First-principles data

Calculations on the (11-20) facet of KS2Ti [R3m] (3.5 Å film) with r2SCAN yield a WF of 3.03 eV.

With vdW-DF2, we obtain for the (10-10) facet of FeSn2Y6 [P-62m] (20.9 Å film) a WF of 2.82 eV.

Calculations on the (110) surface of CaZnIn4 [Cmcm] (8.6 Å film) with r2SCAN yield a WF of 3.71 eV.

Calculations on the (100) surface of Ni2CuAl [I4/mmm] (5.6 Å film) with mBEEF yield a WF of 4.69 eV.

With HSE06, we obtain for a (100)-oriented film of In2Te (about 9 Å thick, with Tl for the outermost In) a WF of 3.62 eV.

Calculations on a (100)-oriented film of AgCaCuSi2 (about 8 Å thick, with Pd for the outermost Ag) with r2SCAN yield a WF of 4.12 eV.

With HSE06, we obtain for the (10-10) surface of RuIr3 [P63/mmc] (9.4 Å film) a WF of 5.47 eV.

Calculations on the (11-20) facet of CNTa2 [P-6m2] (8.9 Å film) with r2SCAN+rVV10 yield a WF of 4.61 eV.